DFT results

Within r²SCAN, mercurous bromide (I4/mmm, #139) is found to have a hole effective mass in the heaviest direction of 5.00 m₀, a splitting between the top two valence bands at the VBM of 0.78 eV, a smallest vertical gap to the next band up among states near the conduction band edge of 4.23 eV, a smallest separation ΔE_min to the next band for near-edge hole states of 0.49 eV, a larger of the average electron and hole effective masses in r2SCAN of 0.89 m₀ and a r2SCAN ratio of the larger to the smaller of the average electron and hole effective masses of 2.55.
Within r²SCAN+rVV10, cesium silver bismuth chloride double perovskite is found to have an average electron effective mass of 0.39 m₀.